DFT results

Task: estimate the r²SCAN with HSE06 band edges result for a K substitutional on Ba in rhombohedral Ba2NH (space group R-3m, No. 166).
Answer: N_unpaired (q = +2) 1 and N_unpaired (q = -1) 0.00

Task: estimate the r²SCAN with HSE06 band edges result for a Cr substitutional on Zr in c-Zr3N4 (space group I-43d, No. 220).
Answer: N_unpaired (q = +1) 1, N_unpaired (q = 0) 2 and N_unpaired (q = -1) 3